Computed values

Task: estimate the r2SCAN result for Sc4Au5Zn (P4/mmm).
Answer: mean Bader basin volume V$_{Bader}$ of Sc 10.8 Å³, mean Bader basin volume V$_{Bader}$ of Au 26.0 Å³ and mean Bader basin volume V$_{Bader}$ of Zn 13.1 Å³

Task: estimate the r2SCAN result for NiRu4Ir5 (P4/mmm).
Answer: shortest Ni–Ir bond length 2.61 Å, shortest Ru–Ir bond length 2.65 Å and smallest iridium–iridium separation d$_{min}$ 2.69 Å

Q: What does r2SCAN+U+rVV10 give for Cl6 H2 Mn1 (#15)?
A: The mean atoms-in-molecules (AIM) charge on Mn is 1.64 e, the mean atoms-in-molecules (AIM) charge on H is 0.36 e and the mean atoms-in-molecules (AIM) charge on Cl is -0.39 e.

Task: estimate the r2SCAN result for CaMg5Ag2 (Immm).
Answer: principal component of the electric field gradient at the calcium site 2.27 ×10²¹ V/m², Ca-site field-gradient asymmetry parameter 0.01, magnitude of e²qQ/h at the Ca site 2.24 MHz, highest zero-field quadrupole resonance frequency of the Ca nuclei 0.481 MHz, principal component of the electric field gradient at the silver site -2.89 ×10²¹ V/m² and Ag-site field-gradient asymmetry parameter 0.16

Task: estimate the r2SCAN result for K2 O19 Si8 Zn2 (#5).
Answer: shortest Si–O bond length 1.59 Å, shortest Zn–O bond length 1.90 Å and shortest K–O bond length 2.81 Å

Q: What does r2SCAN+rVV10 give for K$_3$Os(SO$_2$)(CN)$_4$·H$_2$O (#2)?
A: The mean atoms-in-molecules (AIM) charge on K is 0.88 e, the mean atoms-in-molecules (AIM) charge on Os is 1.04 e, the mean atoms-in-molecules (AIM) charge on C is 0.79 e, the mean atoms-in-molecules (AIM) charge on O is -1.33 e, the mean atoms-in-molecules (AIM) charge on N is -1.49 e and the mean atoms-in-molecules (AIM) charge on H is 0.61 e.

Q: What does r2SCAN give for As1 Zn1 Zr2 (#38) (remark: metallic, and in good metals electrons carry most of the heat)?
A: The K/μ is 1.88, the longitudinal wave velocity is 5.54 km/s, the shear sound velocity is 3.09 km/s, the average elastic wave velocity v$_m$ is 3.44 km/s, the Debye temperature is 387 K and the κ$_{min}$ is 0.93 W/(m K).

Q: What does r2SCAN give for Hf2 Pt2 Y1 (#139)?
A: The mean atoms-in-molecules (AIM) charge on Y is 1.69 e, the mean atoms-in-molecules (AIM) charge on Hf is 1.51 e and the mean atoms-in-molecules (AIM) charge on Pt is -2.36 e.